Ta2C (#164), one Cl atom captured by the C monovacancy, Cl next to 6 Ta by DFT (r2SCAN) => energy quantum of the softest of the three localised chlorine vibrations with the host held fixed 46 meV, energy quantum of the second-highest of the three localised chlorine vibrations with the host held fixed 49 meV, energy of the highest of the three local vibrational modes of Cl in a frozen host lattice 49 meV